DFT results

NiBiSe, (001) film, ≈9 Å thick, Bi → In substitution at the outermost Bi sites
functional: DFT-HSE06
remark: doubtful: this k-mesh is coarse for a metal
WF: 4.25 eV

L10 VRh, (101)-oriented surface, slab thickness = 6.5 Å
functional: DFT-HSE06
WF: 4.68 eV

W5Mo in C2/m, (110) surface, 9.0 Å film
functional: DFT-PBEsol
WF: 4.17 eV

MnFe2Al3, (101) film, approx. thickness: 8 Å, orientation: {310} (parent cubic basis), substitution: Ga for outermost Al
functional: DFT-r2SCAN
remark: doubtful: the cell isn't fully relaxed
WF: 4.11 eV

Y2CuAs2, (11-20) film, approximately 8 Å thick, indexed in the ordered unit cell, with Li on the outermost Cu sites
functional: N12
WF: 2.80 eV

TaPd in No. 129, (100)-oriented surface, slab thickness = 4.9 Å
functional: WC
WF: 3.92 eV

Co2Si3 in No. 164, (0001)-oriented surface, slab thickness = 9.3 Å
functional: DFT-PBEsol
remark: doubtful: a missing or small moment may come from starting with too little spin, or none
WF: 4.68 eV

TiV5 in C2/m, (110) surface, 10.9 Å film
functional: DFT-HSE06
WF: 3.84 eV

CoNiCu2 in No. 166, (11-20)-oriented surface, slab thickness = 7.4 Å
functional: DFT-HSE06
remark: doubtful: the cells may be in different spin or electronic states, so their differences needn't come from the stated change
WF: 4.24 eV

LaCoAs2 in No. 129, (101)-oriented surface, slab thickness = 10.9 Å
functional: DFT-PBEsol
WF: 4.04 eV

Ag6Al in No. 139, (001)-oriented surface, slab thickness = 13.5 Å
functional: DFT-HSE06
WF: 4.12 eV

RhCu in No. 141, (100)-oriented surface, slab thickness = 11.1 Å
functional: DFT (LDA)
WF: 5.16 eV